First-principles data

Formula & Symmetry & System & Theory & Total-energy difference E − E(ordered P222) [meV/atom] \\
\hline
ZnAgCuBr$_4$ & P1, #1 & 50% unlike-species pairs, P1 ordering & PET-OMAD-S (machine-learned potential) & 18.18 \\